First-principles data

## Pd2Cl5F3 (Cm, #8), -3.6% isotropic strain within the (001) plane
CHGNet 0.3.0 (machine-learned potential) results
lowest ω_opt(Γ) (< 0 if imaginary): -49.36 cm⁻¹